Simulation summary

DFT (PBEsol) predicts that a slab cut parallel to the (100) plane of Al<sub>2</sub>O<sub>3</sub> (thickness ≈ 12 Å, Sc substituted for the outermost Al) has a mean distance to the closest neighbouring atom of 1.801 Å, a thickness t measured between outermost atomic centres of 9.945 Å and a nearest-neighbour separation between a substitutional atom and the host film of 2.021 Å.
PBE+D3(BJ) predicts that As<sub>2</sub>SSe<sub>2</sub> in Cm (remark: without LO-TO splitting) has an ω<sub>max</sub>(Γ) of 321 1/cm.
revTPSS predicts that Sb substituting for Te (next to 3 Cd and 1 Zn) in CdZnSeTe in P3m1 (25% Sb) (remark: doubtful) has a total magnetic moment per cell of 0.174 μ_B and a maximum local spin moment of 0.065 μ_B.
DFT (PBEsol) gives ordered HgSe<sub>0.5</sub>Te<sub>0.5</sub> in R3m a volume of 31.7 Å^3/atom.
DFT (PBEsol) predicts that substitutional Sn on the As site (4-fold site) in InGaNAs in P3m1 (1 out of 8) has a N(E) within ~0.4 eV of E<sub>F</sub> of 0.143 states/eV per atom.
rSCAN predicts that Zr4C3N in Pm-3m (remark: doubtful: it includes the strain energy of another functional's geometry) has a mixing energy relative to ZrN and ZrC in the Fm-3m structure of -49.37 meV per atom.
PET-OMat-S (machine-learned potential) predicts that a neutral Se-on-Te antisite defect in Sb<sub>2</sub>Se<sub>2</sub>Te in R-3m (35-atom supercell, referenced to the pure elements) (remark: doubtful: it includes the strain energy of another functional's geometry) has a formation energy E<sub>f</sub> of -0.47 eV.
DFT (PBEsol) predicts that a (10-10)-oriented surface of CaHgSb in P-62m (t<sub>film</sub> = 13.8 Å) has an E<sub>vac</sub> − E<sub>F</sub> of 3.32 eV.
r2SCAN meta-GGA predicts that a (0001)-oriented surface of LiHg<sub>3</sub> in P6<sub>3</sub>/mmc (t<sub>film</sub> = 9.6 Å) (remark: doubtful) has a N(E) within ~0.2 eV of E<sub>F</sub> of 0.380 states/eV per atom.
SCAN gives Nowotny–Juza LiZnAs a volume of 17.0 Å^3/atom.
MS2 predicts that a neutral Ga-on-Al antisite defect in In<sub>2</sub>GaAlN<sub>4</sub> in Pm (32-atom supercell, referenced to the pure elements) (remark: doubtful: it includes the strain energy of another functional's geometry) has a formation energy E<sub>f</sub> of 1.78 eV.
r2SCAN meta-GGA gives a (001)-oriented surface of galena (PbS) (t<sub>film</sub> = 14.8 Å) a surface energy per unit area of 0.25 J m-2.
rVV10 predicts that substitutional In on the Ge site in MgGe<sub>2</sub>Br<sub>6</sub> in P-3m1 (1 out of 8) has a lattice constant a of 4.000 Å, a lattice parameter c of 18.98 Å, an average bond length at the dopant site (6 nearest neighbors) of 2.941 Å and an atomic volume change ΔΩ/Ω<sub>0</sub> of 0.740 %.
DFT (PBE) gives SnGe7 in Pmm2 a lattice constant a of 4.147 Å, a lattice parameter b of 13.64 Å and a lattice parameter c of 7.184 Å.
PBE+D3 gives a slab cut parallel to the (11-20) plane of InGaAlAs<sub>3</sub> (~8 Å thick, indexed on the ordered crystal's axes) an electron affinity of 3.99 eV.
DFT (PBEsol) gives a (110)-oriented surface of Rb<sub>2</sub>SiF<sub>6</sub> in Fm-3m (t<sub>film</sub> = 12.2 Å) an ionisation energy of 8.00 eV.
optB88-vdW predicts that the (010) surface of Ta2O5 in Cmmm (6.6 Å film) has a calculated band gap of 1.80 eV. Experimentally, bulk Ta2O5 (phase not stated) has a band gap of 3.9 eV.
DFT-LDA gives ordered In<sub>0.5</sub>Al<sub>0.5</sub>N in Pmn2<sub>1</sub> (remark: doubtful: it includes the strain energy of another functional's geometry) an E<sub>form</sub> of -0.93 eV per atom.
DFT (PBEsol) gives a (11-20)-oriented surface of CdHgBe<sub>2</sub>S<sub>4</sub> in P3m1 (t<sub>film</sub> = 3.7 Å) an electron affinity of 3.70 eV.
DFT (PBE) gives a neutral missing Zn atom (site 4 of 5) in MgZn<sub>5</sub>O<sub>6</sub> in Cm (24-atom simulation cell) a total magnetic moment per cell of 2 μ_B and a maximum local spin moment of 0.354 μ_B.
PBEsol+D3 predicts that a (0001)-oriented surface of quartz (SiO<sub>2</sub>) in P3<sub>2</sub>21 (t<sub>film</sub> = 9.1 Å) has an electron affinity of 4.63 eV. Measurements on SiO2 (phase not stated) find an electron affinity of 0.9 eV.
DFT (PBE) predicts that substitutional As on the S site in zinc-blende ZnS in F-43m (1 out of 16) (remark: doubtful: it includes the strain energy of another functional's geometry) has a substitution energy E<sub>sub</sub> of 2.55 eV.
r²SCAN+SOC predicts that Ga<sub>7</sub>As<sub>4</sub>Sb<sub>3</sub> in R3 has a compression modulus of 63 GPa.
RPBE predicts that the (001) surface of cotunnite-type SrH2 in Pnma (14.4 Å film) (remark: doubtful: it includes the strain energy of another functional's geometry) has a surface energy per unit area of 0.43 J m-2.
DFT (PBE) predicts that K<sub>3</sub>AgSe<sub>2</sub>O<sub>8</sub> in P-3m1 has a calculated band gap of 2.06 eV.
MACE-MPA-0 (machine-learned potential) gives FeNiZnSn in P4mm (remark: doubtful: it relaxed to a cell whose proportions differ from the given one's by over 8%) a compression modulus of 104 GPa.
DFT (PBE) predicts that rock-salt TiN in Fm-3m (remark: doubtful: it includes the strain energy of another functional's geometry) has an E<sub>form</sub> of -1.73 eV per atom. Experiment gives TiN (Fm-3m) a formation enthalpy of -332.2 kJ/mol (rock-salt, 298 K).
DFT (PBEsol) predicts that a slab cut parallel to the (010) plane of RuTe<sub>2</sub> (thickness ≈ 13 Å, S substituted for the outermost Te) has an ionisation energy of 4.87 eV.
SevenNet-l3i5 (machine-learned potential) predicts that a (010)-oriented surface of TiSi in Cmmm (t<sub>film</sub> = 4.1 Å) has a surface energy per unit area of 1.29 J m-2.
DFT (PBE) predicts that Au substituting for Ag in Ag in Fm-3m (3.7% Au) has a N(E) within ~0.4 eV of E<sub>F</sub> of 0.311 states/eV per atom.
r2SCAN meta-GGA predicts that a neutral Hf vacancy in HfB2 in P-3m1 (54-atom cell) has an average nearest-neighbor outward relaxation at the defect site of -0.022 Å and a largest displacement magnitude among host-lattice atoms of 0.035 Å.
SevenNet-l3i5 (machine-learned potential) predicts that WCrSi4 in C2/m has a compression modulus of 209 GPa.